Our DFT code (r2SCAN) run on ZnO, doped with 10^18 cm⁻³ Li, grown at 1300 °C with anion share 1 finished: E_F at 300 K = 0.172 eV, acceptor depth = 0.234 eV, log10 concentration at the solubility limit (at./cm³) = 21.21, dopant supersaturation = -1.66 eV
VASP (PBEsol with hybrid band edges) run on GeO₂ grown in a hydrogen ambient (10^0 bar, 1000 °C, anion share 1) with Al at a doping level of 10^15.5 cm⁻³ (remark: hydrogen from H2 or its compound with the anion, whichever gives it the lower chemical potential) finished: E_F at 300 K = 3.45 eV, acceptor depth = 0.313 eV
Our DFT code (r2SCAN) run on magnesium-doped c-GaN grown at 1200 °C (anion share 1) with a doping level of 10^17.5 cm⁻³ finished: E_F at 300 K = 0.159 eV